{"formula": "Ba2Ga2GeP2N8", "sg": "#31", "xc": "HSE06", "theoretical band gap [eV]": 3.8}